First-principles data

detailed balance with unit sticking on RPBE//rev-vdW-DF2 gives SiH₃OC(CH₃)(CHC(CH₃)(O))* on Mo(110) (remark: the same calculation in rev-vdW-DF2 missed its lab check on binding energies; a lower, chelated state may have been missed; some starts fell apart, so it may be short-lived) a log10(k_des/s⁻¹) at 200 °C of -5.6, a log10(k_des/s⁻¹) at 300 °C of -1.1 and a log10(k_des/s⁻¹) at 400 °C of 2.0. detailed balance with unit sticking on r2SCAN+rVV10//rev-vdW-DF2 gives ZrBr3 adsorbed on Si-terminated ZrSi2(021) (axes c < a < b) (remark: the same calculation in rev-vdW-DF2 missed its lab check on binding energies) a log10(k_des/s⁻¹) at 200 °C of -19.1, a log10(k_des/s⁻¹) at 300 °C of -12.7 and a log10(k_des/s⁻¹) at 400 °C of -8.2. detailed balance with unit sticking on optB88-vdW//rev-vdW-DF2 gives SiH₂Br₂ adsorbed on tetragonal MoSi₂(110) with mixed Mo/Si termination (remark: the same calculation in rev-vdW-DF2 missed its lab check on binding energies; a pose with a barely broken bond is lower; some starts fell apart, so it may be short-lived) a log10(k_des/s⁻¹) at 200 °C of -3.8, a log10(k_des/s⁻¹) at 300 °C of -0.2 and a log10(k_des/s⁻¹) at 400 °C of 2.3. detailed balance with unit sticking on r2SCAN+rVV10//rev-vdW-DF2 gives Al(C2H5)2F adsorbed on Al/Rh-terminated RhAl(110) (remark: the same calculation in rev-vdW-DF2 missed its lab check on binding energies) a log10(k_des/s⁻¹) at 200 °C of -3.9, a log10(k_des/s⁻¹) at 300 °C of 0.1 and a log10(k_des/s⁻¹) at 400 °C of 2.8. detailed balance with unit sticking on r2SCAN+rVV10//rev-vdW-DF2 predicts that SiI₂ on the Si/Ti-terminated C54 TiSi₂(131) surface (a < b < c setting) (remark: the same calculation in rev-vdW-DF2 missed its lab check on binding energies; some starts fell apart, so it may be short-lived) has a log10(k_des/s⁻¹) at 200 °C of -17.6, a log10(k_des/s⁻¹) at 300 °C of -11.5 and a log10(k_des/s⁻¹) at 400 °C of -7.3. detailed balance with unit sticking on rev-vdW-DF2 predicts that SiCl₃N(CH₃)₂ adsorbed on the Co/Si-terminated CoSi₂(110) surface (remark: this method missed its lab check on binding energies) has a log10(k_des/s⁻¹) at 200 °C of 10.5, a log10(k_des/s⁻¹) at 300 °C of 11.6 and a log10(k_des/s⁻¹) at 400 °C of 12.4. detailed balance with unit sticking on optB88-vdW//rev-vdW-DF2 predicts that SiHF₃ adspecies on the Si termination of NiSi₂(111) (remark: the same calculation in rev-vdW-DF2 missed its lab check on binding energies) has a log10(k_des/s⁻¹) at 200 °C of 12.8, a log10(k_des/s⁻¹) at 300 °C of 13.1 and a log10(k_des/s⁻¹) at 400 °C of 13.3. detailed balance with unit sticking on r2SCAN+rVV10//rev-vdW-DF2 predicts that atomic F adsorbed on Ni/Si-terminated NiSi(111) (remark: the same calculation in rev-vdW-DF2 missed its lab check on binding energies) has a log10(k_des/s⁻¹) at 200 °C of -44.8, a log10(k_des/s⁻¹) at 300 °C of -34.4 and a log10(k_des/s⁻¹) at 400 °C of -27.2. detailed balance with unit sticking on r2SCAN+rVV10//rev-vdW-DF2 predicts that the CH₃OH/Co(0001) adsorption system (remark: the same calculation in rev-vdW-DF2 missed its lab check on binding energies) has a log10(k_des/s⁻¹) at 200 °C of 9.1, a log10(k_des/s⁻¹) at 300 °C of 10.2 and a log10(k_des/s⁻¹) at 400 °C of 10.9. detailed balance with unit sticking on r2SCAN+rVV10//rev-vdW-DF2 gives cyclo-C(CH₂CH₃)CH₂CH₂CH₂CH_ads at the Ni(111) surface (remark: the same calculation in rev-vdW-DF2 missed its lab check on binding energies) a log10(k_des/s⁻¹) at 200 °C of 3.7, a log10(k_des/s⁻¹) at 300 °C of 6.2 and a log10(k_des/s⁻¹) at 400 °C of 7.9. detailed balance with unit sticking on optB88-vdW//rev-vdW-DF2 gives Al(iPr-amd)Cl₂ on the Al/Ni-terminated NiAl(110) surface (iPr-amd: N,N'-diisopropylacetamidinate) (remark: the same calculation in rev-vdW-DF2 missed its lab check on binding energies) a log10(k_des/s⁻¹) at 200 °C of 6.7, a log10(k_des/s⁻¹) at 300 °C of 9.0 and a log10(k_des/s⁻¹) at 400 °C of 10.6. detailed balance with unit sticking on r2SCAN+rVV10//rev-vdW-DF2 predicts that MoO₂Br adspecies on the Si termination of Mo₃Si(110) (remark: the same calculation in rev-vdW-DF2 missed its lab check on binding energies) has a log10(k_des/s⁻¹) at 200 °C of -29.0, a log10(k_des/s⁻¹) at 300 °C of -20.7 and a log10(k_des/s⁻¹) at 400 °C of -14.8.